DFT results

compound; theory; remark; relative energy of substitutional Be, referenced to the most stable Be state there [eV]; energy difference between the substitutional Be–vacancy pair on Rh sites and the most stable state of Be there [eV]; Be interstitial(cy) energy relative to the Be ground-state configuration there [eV]
Be transport along the Σ11 (113)/[1-10] symmetric tilt grain boundary in face-centred cubic Rh; RPBE; the same calculation in r2SCAN missed its lab check; 0.06; 1.47; 0.00